1. Bi2AsS2 (C2/m), neutral Bi vacancy, Bi-rich chemical potentials, position 4i, (x, y, z) = (0.27, 0, 0.83): r2SCAN+rVV10 (remark: ends as another defect, in which one As atom has moved into the empty site) defect formation energy (no ionic relaxation) 2.95 eV
2. Ag3BiO3 (I41), O vacancy, site 8b at 0.04 0.91 0.66, in equilibrium with the phases into which the crystal would decompose: r2SCAN with HSE06 band edges (remark: further charges may be stable) formation energy (EF = Eg/2) 1.94 eV
3. Cd2TeSe(100) surface (P-4m2), terminated by a half-occupied layer of CdTe over CdSe: r2SCAN+rVV10 γ_surf 0.50 J/m^2
4. rhombohedral LaCrO3(10-11) surface, terminated by a half-occupied layer of LaO over O: r2SCAN+U filled surface-state position with respect to the VB maximum 0.46 eV, depth of empty surface states below the conduction band minimum 0.84 eV, scalar surface stress ½ Tr f (positive if tensile) 0.1 N/m
5. C22H24Er2O16 (P-1): r2SCAN+rVV10 nearest-neighbour H–O distance 0.98 Å, nearest-neighbour H–C distance 1.08 Å, nearest-neighbour C–O distance 1.25 Å, nearest-neighbour C–C distance 1.39 Å, nearest-neighbour Er–O distance 2.23 Å
6. α-Al2O3 (R-3c), Y on Al's site next to a vacancy of Al: PBE0 (remark: Y_Al–v_Al can rearrange into a lower defect; v_Al can rearrange into a lower defect) pairing energy ((Y_Al-V_Al)⁰ from Y_Al⁰ + V_Al⁰, > 0 is attractive) 0.94 eV, pairing energy ((Y_Al-V_Al)¹⁻ from Y_Al⁰ + V_Al¹⁻, > 0 is attractive) 1.10 eV, pairing energy ((Y_Al-V_Al)³⁻ from Y_Al⁰ + V_Al³⁻, > 0 is attractive) 0.70 eV
7. Sr3Ga2P4 (C2/c), O on P's site, site 8f at 0.16 0.08 0.58: HSE06 trap level Et − Ev (0/1+) 1.12 eV, trap depth Ec − Et (0/1+) 0.66 eV, trap level Et − Ev (1−/0) 1.14 eV, trap depth Ec − Et (1−/0) 0.64 eV
8. La2Zr2O7 pyrochlore, Zr vacancy, at the defect's most favorable μ limit: r2SCAN with HSE06 band edges charge-state +2 formation energy (EF at the VB maximum) 3.33 eV, charge-state +1 formation energy (EF at the VB maximum) 4.51 eV, charge-state 0 formation energy (EF at the VB maximum) 6.39 eV, charge-state -1 formation energy (EF at the VB maximum) 8.10 eV, charge-state -4 formation energy (EF at the VB maximum) 14.04 eV